Simulation summary

We ran r2SCAN on Ga2AlPAs2 (space group P3m1) and found that its directionally averaged hole effective mass (harmonic mean) is 0.184 m₀.